Calculations on MgBeSe4 [P21/c] with PBE yield a density of 4.813 g/cm³, a mean distance to the nearest neighbour of 2.464 Å, a lattice constant a of 6.190 Å, a lattice constant b of 6.237 Å, a lattice constant c of 6.242 Å and a β of the conventional cell of 90.27 °.